Simulation summary

Q: What does hybrid DFT (HSE06) give for scheelite calcium tungstate (+1% biaxial strain in the (100) plane)?
A: The calculated bandgap energy is 5.57 eV.

Task: estimate the MS-PBEl result for CaWMnP2 (I-4m2).
Answer: net spin moment 0.49 μ_B/atom

Q: What does vdW-DF2 give for Ag2VGaO4 (C2/m)?
A: The electronic DOS in a window of about ±0.4 eV centered on the Fermi energy is 0.360 states/eV per atom and the maximum local spin moment is 1.532 μ_B.

Q: What does PET-OMat-S (machine-learned potential) give for BaMoPO6 (P-31c, No. 163)?
A: The c44 is 38.83 GPa, the Voigt-Reuss-Hill Poisson ratio ν_VRH is 0.307, the vL (polycrystal) is 6.121 km s⁻¹, the transverse acoustic velocity vT in polycrystalline form is 3.231 km s⁻¹ and the θD from the mean sound velocity is 444.6 K.

Q: What does DFT (r2SCAN) give for In2NSb (R3m)?
A: The atomic volume is 24.1 Å^3/atom.

Q: What does DFT (PBEsol) give for SrRhIrGe2 (I-4m2) (+1.5% biaxial strain in the (110) plane, other dimensions held)?
A: The electronic DOS in a window of about ±0.2 eV centered on the Fermi energy is 0.284 states/eV per atom, the strain-induced change in total energy is 5.793 meV/atom and the average in-plane stress (σxx + σyy)/2 (tensile > 0) is 3.338 GPa.

Task: estimate the DFT (PBEsol) result for phenacite-type germanium nitride (+3% biaxial strain in the (11-20) plane, other dimensions held).
Answer: calculated minimum vertical band gap 1.523 eV

Q: What does DFT (PBEsol) give for Hg2Be3Se3Te2 (Cm) (-2% uniaxial strain along [010])?
A: The effective mass of electrons is 0.11 m0.

Q: What does revTPSS give for YAg2Al2 (I4/mmm, No. 139)?
A: The electronic DOS in a window of about ±0.2 eV centered on the Fermi energy is 0.517 states/eV per atom.

Q: What does DFT (r2SCAN) give for Ti3C2 (P-3m1, No. 164)?
A: The c33 is 260.4 GPa, the c44 is 27.89 GPa, the Voigt-Reuss-Hill Poisson ratio ν_VRH is 0.334, the vL (polycrystal) is 7.294 km s⁻¹, the transverse acoustic velocity vT in polycrystalline form is 3.639 km s⁻¹ and the θD from the mean sound velocity is 530.0 K.

Task: estimate the MS0 result for CoNi3Pt4 (I4/mmm, No. 139).
Answer: calculated bandgap energy 0.00 eV

Q: What does HSE12s+SOC give for CH4N2Te (P21212)?
A: The calculated bandgap energy is 2.74 eV.